Computed values

the reaction N2O* → N2* + O* on Ru(0001) precovered with 2.0 CH2CHCHCH2 per nm², 1.02 nm² cell | RPBE//rev-vdW-DF2 (remark: not checked against measurements) | ΔE<sub>rxn</sub> (species adsorbed separately): -2.87 eV